Simulation summary

Formula, Space group, System, Theory, Remark, Result
α-quartz silicon dioxide, -, "complex formed by a vacant oxygen site and magnesium on the silicon site, net magnetization 0 μB (q = 0), 1 μB (q = -1), metastable geometry for q = -1", HISS, -, offset ΔQ of the potential energy curve minima for charge states 0 and -1 10.90 amu^½ Å; maximum atomic displacement between charge states 0 and -1 1.01 angstrom
diamond cubic Si, Fd-3m, "Pt on Si's site next to interstitial C, net spin 0 μB at charge 0 and 1 μB at charge -1, in a metastable form at charge -1", HSE06, the same atoms are lower as another defect; the spin is unsure, offset ΔQ of the potential energy curve minima for charge states 0 and -1 1.00 amu^½ Å; maximum atomic displacement between charge states 0 and -1 0.06 angstrom
diamond (carbon), -, "divacancy, total magnetization (μB): 0 for q = +2, 1 for q = +1", DD-r²SCAN, -, offset ΔQ of the potential energy curve minima for charge states +2 and +1 0.40 amu^½ Å; maximum atomic displacement between charge states +2 and +1 0.04 angstrom
wurtzite gallium(III) nitride, -, "complex formed by a vacant nitrogen site and aluminum on the gallium site, total magnetization (μB): 1 for q = +2, 0 for q = +1", r2SCAN, one charge is never the lowest (negative U); the pair isn't bound at some charges; one charge would lose its carrier to a band, offset ΔQ of the potential energy curve minima for charge states +2 and +1 3.21 amu^½ Å; maximum atomic displacement between charge states +2 and +1 0.20 angstrom
3C-carborundum, -, "silicon interstitial, total magnetization (μB): 0 for q = +4, 1 for q = +3", r2SCAN, depends on the cell's size, offset ΔQ of the potential energy curve minima for charge states +4 and +3 0.32 amu^½ Å; maximum atomic displacement between charge states +4 and +3 0.02 angstrom